DFT results

compound	space group	case	method	Bader charge on P for defect charge state q = +2 [e]	Bader charge on P for defect charge state q = +1 [e]	Bader charge on P for defect charge state q = 0 [e]	Bader charge on P for defect charge state q = -1 [e]	Bader charge on P for defect charge state q = -2 [e]
Mg3CdTe4	P-43m, #215	P_Mg, an ordered alloy	r2SCAN+rVV10	0.01	0.12	0.02	-0.39	-0.88